Computed values

## KMnAlH<sub>6</sub> (P-6m2)
r2SCAN results
largest spin moment within a sphere: 0.59 μB

## Sr<sub>3</sub>La<sub>3</sub>Ge<sub>4</sub> (Amm2)
r2SCAN results
largest spin moment within a sphere: 0.14 μB

## Tl<sub>2</sub>FeVF<sub>6</sub> (I4/mmm)
r2SCAN+U results
largest spin moment within a sphere: 3.46 μB

## V6NiPd (Pm-3)
r2SCAN results
largest spin moment within a sphere: 0.69 μB